Crystal	Symmetry	System	Theory	Remark	Specific surface energy [J m⁻²]
Cd2Zn3O5	Pna21	(130) surface	r²SCAN	-	1.04
Mn2Fe3	C2/c	(11-3) surface plane	r²SCAN	-	1.85
V3Ru2Au2	I4/mmm	(001) surface plane	r²SCAN	-	0.91
AcAl2	Fd-3m	(211) surface plane	r²SCAN	-	1.02
CsCl-type HfNi	-	(210) surface plane, nonmagnetic calculation	r²SCAN	-	2.12
ScIn(BO3)2	R-3	(10-17) surface plane	r²SCAN	-	1.19
AgIrTe4	P2/m	(100) surface plane	r2SCAN+rVV10	-	0.46
La3InO6	Cmc21	(221) surface	r²SCAN	-	0.93
NiPd2Si3	Pnma	(012) surface plane, nonmagnetic calculation	r²SCAN	-	1.43
SrTa2O6	Pbcn	(310) surface plane	r²SCAN	-	1.15
NiGeO3	R-3	(10-14) surface plane	r²SCAN	-	1.32
RbTl3Cr2V2Cl12	Pm	(110) surface	r²SCAN	may be polar	0.17